According to SevenNet-l3i5 (machine-learned potential), a nitrogen dopant on a carbon site (site 1 of 5) in carborundum (SiC) (P3m1) (1/20 substitution) has a substitution energy of -0.98 eV.

According to PBEsol0, Sb₄SeS₃I₄ (Pm) has a computed E_g of 2.39 eV.

According to HSE06@PBE, the (100) face of Al₃P₂As (I4̄m2) (film 9.9 angstroms in thickness) has a computed smallest direct gap of 1.823 eV.

At the GGA-PBE level, InNi₂Sb (Pmn2₁) shows a lattice parameter a of 3.814 Å, a unit-cell parameter b of 6.148 Å, a cell parameter along the c axis of 5.815 Å, a ρ_calc of 8.622 g/cm^3, an average nearest-neighbour interatomic distance of 2.574 Å and a minimum interatomic distance of 2.509 Å.